Calculated properties

RPBE//rev-vdW-DF2 gives Ru(cyclo[CH2CHCHCHCHCH]) adsorbed on Ru(0001) precovered with 9.8 O per nm² (supercell area of 1.02 nm²) (remark: the same calculation in rev-vdW-DF2 missed its lab check on clean surfaces; it binds differently on the clean surface) a change in adsorbate binding energy from the clean surface (positive = weakened, negative = strengthened) of 0.00 eV.